Task: estimate the HSE result for CsRbLi₂Mo₂O₈ [P3, trigonal] (remark: doubtful).
Answer: mean electron mass 5.50 electron masses

Task: estimate the rVV10 result for a free-standing 2D crystal of InGa₃Se₄ (indium gallium selenide) [P2/m, monoclinic] (N = 2 layers).
Answer: mean electron mass 0.13 electron masses

Q: What does HSE give for Tl₃Sb₂AsTe₆ [C2/m, monoclinic]?
A: The mean electron mass is 0.11 electron masses.

Q: What does r²SCAN give for Mg₂PbS₃ (magnesium lead sulfide) [P-3m1, trigonal]?
A: The mean electron mass is 0.42 electron masses.

Q: What does HSE give for SrCa₇N₄H₄ [R3m, rhombohedral]?
A: The mean electron mass is 1.52 electron masses.

Task: estimate the r2SCAN+D3(BJ) result for SnZrBr₆ (tin zirconium bromide) [C2/m, monoclinic] (remark: doubtful).
Answer: mean electron mass 1.17 electron masses

Task: estimate the GGA-PBEsol result for ZnAlNO [Pca2₁, orthorhombic].
Answer: mean electron mass 0.28 electron masses

Q: What does r2SCAN+D3(BJ)-ATM give for CuTa2O6 [Imm2]?
A: The mean electron mass is 2.21 electron masses.

Q: What does GGA-PBEsol give for HfGeO₄ [P2₁/c, monoclinic]?
A: The mean electron mass is 0.42 electron masses.

Q: What does r2SCAN+D4 give for Cu2InAlTe4 [I-4] (remark: doubtful)?
A: The mean electron mass is 0.11 electron masses.

Q: What does HSE give for CsLiHgSe2 [I-4m2]?
A: The mean electron mass is 0.19 electron masses.

Task: estimate the r2SCAN+D3(BJ) result for a free-standing 2D crystal of InGa₅Te₄S₂ [Cm, monoclinic] (1L nanosheet).
Answer: mean electron mass 0.33 electron masses

Task: estimate the HSE06+D3 result for a free-standing 2D crystal of PbCdI₄ (lead cadmium iodide) [C2/m, monoclinic] (N = 2 layers).
Answer: mean electron mass 0.37 electron masses

Task: estimate the GGA-PBEsol result for MgScGaSe₄ (magnesium scandium gallium selenide) [P222, orthorhombic].
Answer: mean electron mass 0.36 electron masses

Q: What does HSE12s give for FrMnBr₃ (francium manganese bromide) [P6₃/mmc, hexagonal] (remark: not the ground state)?
A: The mean electron mass is 0.29 electron masses.

Q: What does r²SCAN give for In₂AlNP₂ [Imm2, orthorhombic]?
A: The mean electron mass is 0.10 electron masses.

Q: What does r2SCAN+D3(BJ) give for a free-standing 2D crystal of β-InSe (1L nanosheet)?
A: The mean electron mass is 0.20 electron masses.

Task: estimate the GGA-PBEsol result for KNa3OBr2 [Immm].
Answer: mean electron mass 0.33 electron masses

Task: estimate the r²SCAN result for SrSbO₃ [C2/m, monoclinic].
Answer: mean electron mass 0.34 electron masses

Task: estimate the rev-vdW-DF2 result for Ca₄N₂BrI [R-3m, rhombohedral] (remark: doubtful).
Answer: mean electron mass 0.67 electron masses

Task: estimate the r2SCAN+D3(BJ) result for Al2Se5 [Cc].
Answer: mean electron mass 0.48 electron masses

Task: estimate the PBEsol+D3 result for In4S3Se3 [Pm].
Answer: mean electron mass 0.14 electron masses

Task: estimate the GGA-PBEsol result for Cs₅AuBr₄ (cesium gold bromide) [I4/mmm, tetragonal].
Answer: mean electron mass 0.48 electron masses

Task: estimate the LDA result for a sheet of CdI2-type SiS2 [P-3m1] (3 layers).
Answer: mean electron mass 0.26 electron masses